Calculated properties

Compound  Symmetry  Case  Functional  Result
Cu2LaMg  -  thin (10-10)-oriented layer, ≈8 Å thick, Cu → Co substitution at the outermost Cu sites  HSE03  net magnetic moment μ 0.4 μB per atom
LaP2Rh2  P3221  neutral P interstitial, 30 atoms per supercell, pure elements as reference  GGA-PBEsol  defect formation enthalpy ΔHf 1.4 eV